crystal & space group & theory & volume [Å³ per atom] \\
\hline
trigonal Sc2S3 & P-3m1 & rVV10 & 21.8 \\